Simulation summary

Zr2Se5 (Pmmn) by r2SCAN+rVV10 -> net moment 0.00 μB per atom
Pd3Si (P4_2/n) by DFT (r2SCAN) -> net moment 0.00 μB per atom
HfAlC (P4/nmm) by DFT (r2SCAN) -> net moment 0.00 μB per atom
digallium tritelluride (Ga2Te3) (Cc) by r2SCANh -> net moment 0.00 μB per atom
Cu2ZnAs2 (P3m1) by r2SCAN+rVV10 -> net moment 0.00 μB per atom
MgCoS2 (Pna21) by r2SCAN+rVV10 -> net moment 0.00 μB per atom
BaTa5Ni3 (R-3m) by DFT (r2SCAN) (remark: the magnetic order is undecided) -> net moment 0.08 μB per atom
vanadium(IV) selenide (VSe2) (Pa-3) by r2SCAN+rVV10 -> net moment 1.00 μB per atom
TaNb8Ge (R-3m) by DFT (r2SCAN) -> net moment 0.00 μB per atom
iodine(V) oxide (I2O5) (P2_1/c) by r2SCANh -> net moment 0.00 μB per atom
Sn2GeSi (C2/c) by DFT (r2SCAN) -> net moment 0.00 μB per atom
Pb2F3 (P-3) by r2SCAN+rVV10 -> net moment 0.00 μB per atom